Formula  Space group  Case  Theory  Remark  Result
orthorhombic AgCu3Al8  C222  -  LAK  doubtful  density of states within about 0.4 eV of the Fermi level 0.294 states/eV per atom
rhombohedral Bi2Sn3P6  R3m  -  vdW-DF-cx  -  density of states within about 0.4 eV of the Fermi level 0.269 states/eV per atom
orthorhombic ordered Ba0.5Sr0.5Mg2.5Hg2.5  Pmmm  on the lattice of BaSrMg5Ag5  AM05  -  density of states within about 0.4 eV of the Fermi level 0.468 states/eV per atom
orthorhombic CsUAuTe3  Cmcm  +1.2% biaxial strain in the (010) plane  PBEsol  -  density of states within about 0.4 eV of the Fermi level 1.067 states/eV per atom; spin polarisation near the Fermi level 99.12 %; largest spin moment on one atom 2.053 μB; energy relative to the unstrained cell 1.679 meV/atom; mean in-plane stress, positive in tension 0.648 GPa
TaFeTe2  P3m1  spins parallel  HSEsol  -  density of states within about 0.4 eV of the Fermi level 0.297 states/eV per atom; spin polarisation near the Fermi level -88.58 %; largest spin moment on one atom 2.052 μB
orthorhombic Ti6CuRhPt4  Pmmm  -  HSE06  -  density of states within about 0.4 eV of the Fermi level 0.751 states/eV per atom
orthorhombic Pb3ZrTiRuO9  Amm2  +2.4% biaxial strain in the (100) plane  HSE06  -  density of states within about 0.4 eV of the Fermi level 0.053 states/eV per atom; spin polarisation near the Fermi level -99.97 %; largest spin moment on one atom 1.244 μB; energy relative to the unstrained cell 9.424 meV/atom; mean in-plane stress, positive in tension 4.420 GPa
orthorhombic NbW2MoS8  Pmm2  +2.4% shear strain between [001] and [100]  r2SCAN+D3(BJ)  -  density of states within about 0.4 eV of the Fermi level 0.265 states/eV per atom; energy relative to the unstrained cell 2.796 meV/atom; shear stress 2.068 GPa
Zr4FeN2  Cmcm  no spin  SOGGA  -  density of states within about 0.4 eV of the Fermi level 0.553 states/eV per atom
trigonal WTiSi2C4  P3m1  P3m1 order with 30% unlike pairs  HSE06  doubtful: the average over energy may be far from the value at the Fermi level itself, and can even change the other way  density of states within about 0.4 eV of the Fermi level 0.232 states/eV per atom
monoclinic Ca4Hf3TiO11  Pm  -  r²SCAN  -  density of states within about 0.4 eV of the Fermi level 0.151 states/eV per atom
orthorhombic Pd5Ge  Cmme  -  WC  -  density of states within about 0.4 eV of the Fermi level 0.819 states/eV per atom
Ta15Ru  Pm-3m  at 2.5 GPa  PBEsol  -  density of states within about 0.4 eV of the Fermi level 1.135 states/eV per atom
tetragonal CrHfCN  I-4m2  -  PBEsol  doubtful: it relaxed to a cell whose proportions differ from the given one's by over 8%  density of states within about 0.4 eV of the Fermi level 0.459 states/eV per atom; spin polarisation near the Fermi level 35.58 %; largest spin moment on one atom 2.233 μB
orthorhombic Fe5PdNi6  Cmmm  -3% uniaxial strain along [100]  vdW-DF2  -  density of states within about 0.4 eV of the Fermi level 0.973 states/eV per atom; spin polarisation near the Fermi level -30.82 %; largest spin moment on one atom 2.576 μB
Pt3TaTeSe7  Pm  -  optB88-vdW  -  density of states within about 0.4 eV of the Fermi level 0.398 states/eV per atom